Computed values

1. CH2CCH2 adsorbed on Cu(111): optB88-vdW//rev-vdW-DF2 (remark: the same calculation in rev-vdW-DF2 missed its lab check on binding energies) harmonic ΔG_ads at 200 °C, 10 Pa 0.67 eV, harmonic ΔG_ads at 300 °C, 10 Pa 0.93 eV, harmonic ΔG_ads at 400 °C, 10 Pa 1.18 eV